Calculated properties

PBEsol predicts that the Sn₂AgPd₂(101̄0) surface in P3̄m1, #164 (7.8 Å film) has a work function of 4.48 eV.
HSE06 predicts that the MoTa₂N₃(112̄0) surface in P6̄m2, #187 (7.3 Å film) has a work function of 4.67 eV.
PBEsol predicts that the SnRu₅Sc₆(0 0 1) surface in Immm, #71 (13.5 Å film) has a work function of 3.97 eV.
HSE06 predicts that a (100)-cut slab of Al₃Ta₂ (about 9 Å thick, with Ru for the outermost Al) has a work function of 4.15 eV.
r2SCAN gives the Sc₅AsSe₅(0 1 0) surface in C2/m, #12 (8.1 Å film) a work function of 3.54 eV.
HSE06 gives the PdPtMg₃(1 1 0) surface in Cmcm, #63 (8.8 Å film) a work function of 3.61 eV.
HISS gives the (110) surface of PdCuZnAl in P4mm (12.9 Å film) a work function of 4.76 eV.
HSE06 predicts that a (100)-cut slab of ScSrP (about 10 Å thick (on the ordered crystal's own axes), with Sn for the outermost Sc) has a work function of 3.20 eV.
r2SCAN gives the ZnPtBa(112̄0) surface in P6₃/mmc, #194 (4.4 Å film) (remark: doubtful) a work function of 2.49 eV.
r²SCAN+SOC gives the (110) surface of RuRhPt2Al4 in P4mm (8.7 Å film) a work function of 4.84 eV.
r2SCAN predicts that the (10-10) surface of Mg6In2Ga in P-62m (13.9 Å film) has a work function of 3.96 eV.
PBEsol predicts that the (010) surface of Sc4BBrCl4 in C2/m (5.3 Å film) has a work function of 2.82 eV.
HSE06 gives the PtVB(1 0 0) surface in Cmcm, #63 (9.3 Å film) a work function of 4.73 eV.
PBEsol gives the Pt₂CoFe(1 0 0) surface in I4/mmm, #139 (5.7 Å film) a work function of 5.13 eV.
HSE06 gives the neutral point defect Sb_Te (site 2 of 3) in a sheet of Sb₄STe₅ (40-atom cell) (remark: doubtful) a work function of 5.16 eV.
PBEsol gives a (110)-cut slab of PtNb₄Ta₅ (about 9 Å thick ({110} on the underlying cubic axes)) a work function of 4.69 eV.